First-principles data

Ca3Mg2Cu2P4 in P-3m1; GW (G0W0@HSE06); calculated smallest direct gap 2.155 eV; median energy of the optical transitions 4.688 eV
PN2Cl5 in P1, at p = 1.5 GPa; HSE06+D3; calculated smallest direct gap 4.509 eV; hole mass (harmonic mean over directions) 3.438 m_e